Computed values

DFT-r2SCAN run on La2Ge2Te (R-3m) finished: volume = 28.3 Å³/atom
r2SCAN+rVV10 run on PtAs2O2 (R-3m), at 3 GPa finished: mass per unit volume = 8.116 g cm⁻³, average nearest-neighbour interatomic distance = 2.177 Å, average As-site bond length (first coordination sphere) = 2.422 Å
Stillinger-Weber (force field) run on CdZn3S4 (P-4m2), on the lattice of CdZn3Se4 (remark: without LO-TO splitting) finished: maximum zone-center phonon frequency (no LO-TO splitting) = 405 cm^-1
SG4 run on Ba2Al4Si3Sn (P-4m2) finished: volume = 22.4 Å³/atom
DFT-PBEsol run on Cu2Ga2Se3Te (C2), +2.4% shear strain between [100] and [010] finished: wavenumber of the lowest-lying optical phonon at the Brillouin zone centre (negative if imaginary) = 59.88 cm^-1
DFT-PBEsol run on TiPtRhZn (I-4m2) finished: volume = 14.0 Å³/atom
DFT (LDA) run on Ba2CaSnTe4 (P2/m) (remark: doubtful) finished: electron effective mass = 0.37 mₑ
r2SCAN+D3(BJ) run on Rb2NaTcO4 (I-4) (remark: doubtful) finished: relative permittivity εr (electronic contribution, averaged over directions) = 3.356, long-wavelength index of refraction (isotropic average) = 1.832
vdW-DF3-opt1 run on LaCuSnS3 (P21/m), -2% biaxial strain in the (001) plane finished: calculated bandgap energy = 1.26 eV
MACE-MPA-0 (machine-learned potential) run on Pb4Cd2S3Se3 (C2/m) finished: bulk modulus B = 45 GPa
DFT-HSE06 run on Na2CaSnSTe3 (Cm), +2% biaxial strain in the (100) plane finished: calculated bandgap energy = 1.78 eV
MS0 run on LiCu3SSe (P3m1) finished: volume = 20.5 Å³/atom